bare monoclinic ZrO2(-111), surface Zr atom (bonded to 6 O, and to O of the adsorbate; 1.4 Å below the adsorbate-free surface's top heavy atom; one of 3 alike) beside intact adsorbed Mo(CO)6, coverage 0.75 per nm²
functional: r²SCAN ΔSCF on r²SCAN+rVV10 geometries
remark: its lab check passed, but had no case like this; its calibration, in a metal, may not carry over; less sure, as electrons probably drifted into a level that the hole pulls down; less sure for a transition metal in a compound
E_B(Zr 3d5/2) (adsorbate-free surface E_vac = 0, calibrated to one experimental line): 186.74 eV

gaseous (cyclopentadienyl)tris(dimethylamido)zirconium (ZrCp(NMe2)3), Zr atom (bonded to 3 N and 5 C), isolated molecule
functional: RPBE ΔSCF on r²SCAN+rVV10 geometries
remark: its lab check passed, but lacked some of these elements; its calibration, in a metal, may not carry over; less sure for a transition metal in a compound
Zr 3d5/2 BE (vs. E_vac, one-point calibration to experiment): 185.26 eV

(2×1)-reconstructed Si(100) surface with one Si–OH and one Si–H per dimer, all Si–OH on the same side of the row, Zr atom (in C8H25N4Zr; bonded to 4 N, and to O of the surface) of reacted Zr(NMe2)4 (turned into C8H25N4Zr (with H from the slab, on O)), coverage 0.85 per nm²
functional: HSE06 ΔSCF on r²SCAN+rVV10 geometries
remark: its lab check passed, but had no case like this; its calibration, in a metal, may not carry over; other products may be lower; less sure, as electrons probably drifted into a level that the hole pulls down; less sure for a transition metal in a compound
E_B(Zr 3d5/2) (adsorbate-free surface E_vac = 0, calibrated to one experimental line): 185.12 eV

clean (100) surface of MgO, Zr atom (bonded to 3 N and 5 C, and to O of the surface) of intact adsorbed ZrCp(NMe2)3, coverage 0.71 per nm²
functional: r²SCAN ΔSCF on r²SCAN+rVV10 geometries
remark: its lab check passed, but had no case like this; its calibration, in a metal, may not carry over; a bond of the surface opens; less sure for a transition metal in a compound
E_B(Zr 3d5/2) (adsorbate-free surface E_vac = 0, calibrated to one experimental line): 185.60 eV